Simulation summary

Calculations on TaNb11 [Immm, #71] (biaxial ε∥ = -0.5%, (010) plane) with MACE-MPA-0 (machine-learned potential) yield a volume per atom of 18.2 Å^3/atom.
With DFT-LDA, we obtain for GeBi2Sb2Se7 [P-3m1, #164] a volume per atom of 25.5 Å^3/atom.